Simulation summary

| Crystal | Space group | Case | Method | Remark | Formation energy relative to that of another arrangement of the same pair [eV] | E_f − E_f,min for N sites, Al-rich limit bounded by zero native defect formation energy [eV] | E_f − E_f,min for N sites, Re-rich limit bounded by zero native defect formation energy [eV] | Formation energy relative to the most stable N site, at the midpoint of the chemical potential range [eV] |
|---|---|---|---|---|---|---|---|---|
| ReAl6 | Cmcm, no. 63 | V_{Al}–N_{i} center, vacancy on the 8f Al site, in another hole beside the vacant site | RPBE | not checked against measurements | -0.35 | 1.35 | 0.77 | 0.98 |